O on N's site with added H near the interface of Al2O3 on GaN(0001), 6.2 Å deep in GaN, interface 2, N-face (000-1) GaN/Al2O3 / HSE06 (remark: one site in one model; the passivant doesn't stay bonded at the defect; this method missed its lab check) / ε(+2/0) − E_VBM, GaN 2.26 eV
an N vacancy near the interface of Si3N4 on the polar faces of GaN, 5.1 Å into the amorphous Si3N4 from interface 1, the Ga face, (0001), of GaN against Si3N4 / r2SCAN (remark: one site in one model; a metastable level in HSE06; the glass itself may hold the carrier; includes a wider rearrangement of the stack; the carrier is trapped on other atoms nearby; its rebonding leaves an atom further out short of a bond; the same calculation in HSE06 missed its lab check) / ε(+3/+2) − E_VBM, GaN 0.65 eV
S substituted for the threefold-coordinated N of a dangling bond backed by three Ga, near the interface of SiO2 with the polar faces of GaN, 1.1 Å deep in GaN, interface 2, N-face (000-1) GaN/SiO2 / HISS (remark: one site in one model; a metastable level in HSE06; the carrier is trapped on other atoms nearby; the same calculation in HSE06 missed its lab check) / ε(+1/0) − E_VBM, GaN 0.75 eV
Al2SiO5/GaN(0001) interface with a nearby nitrogen vacancy, GaN side of interface 1, the Ga-face (0001) of GaN facing Al2SiO5, 4.1 Å in, 4 Ga neighbours / HSE06 (remark: one site in one model; a metastable level; this method missed its lab check) / ε(+3/+2) − E_VBM, GaN 0.45 eV / conduction band minimum of GaN minus the (+3/+2) charge transition level 2.76 eV / (+3/+2) charge transition level above the a-Al2SiO5 VBM 1.23 eV / trap depth below the conduction band of amorphous Al2SiO5, +3/+2 transition 4.48 eV / ε(+2/+1) − E_VBM, GaN 0.38 eV / conduction band minimum of GaN minus the (+2/+1) charge transition level 2.83 eV